γ-palladium dichloride, temperature: 300, bands: hse06, doping: 19 / Boltzmann transport at a constant relaxation time (r²SCAN's bands fitted to HSE06's, with spin-orbit coupling) / CRTA Seebeck coefficient α at n_h = 10¹⁹ cm⁻³ and T = 300 K 352 μV/K / hole conductivity effective mass at 300 K and a carrier concentration of 10¹⁹ cm⁻³ 1.50 m_e / hole Fermi-surface complexity factor (carrier density 10¹⁹ cm⁻³, T = 300 K) 1.0 / (S²σ)_max for hole doping (CRTA, τ = 10 fs, T = 300 K) 5.5 μW/(cm K²) / (S²σ)_max for hole doping along the highest-PF axis (CRTA, τ = 10 fs, T = 300 K) 7.5 μW/(cm K²) / p-type power factor anisotropy at 300 K (best-axis peak over worst-axis value at the same doping) 2.3